Calculated properties

1. regular Si atom (as a self-trapping site) near the interface of SiO2 on Si3N4, 0.8 Å from interface 2 in a-SiO2, coordinated by 1 N and 3 O: HSE06 (remark: one site in one model; one charge is only metastable; this method missed its lab check) transition level above valence band of amorphous Si3N4 (0/-1) 4.67 eV, transition level below conduction band of amorphous Si3N4 (0/-1) -0.22 eV, transition level above valence band of amorphous SiO2 (0/-1) 7.00 eV, transition level below conduction band of amorphous SiO2 (0/-1) 0.47 eV